compound & space group & case & theory & formation energy [eV] \\
\hline
Ti2VCN2 & P3m1 & neutral Ti vacancy (next to 6 N), 24-atom cell, from the pure elements & PBEsol & 3.9 \\
bismuth monotelluride (BiTe) & P-3m1, trigonal & neutral Bi vacancy (site 1 of 3), 36-atom supercell, Bi-rich conditions & PBE+D3(BJ) & 1.8 \\
cubic strontium titanate & - & neutral O vacancy, 40-atom cell, μi = μi(pure element) & PBE & 5.2 \\
HfTi & Cm, monoclinic & neutral Hf vacancy (site 3 of 3), 36-atom supercell, Hf-rich conditions & PBEsol & 2.2 \\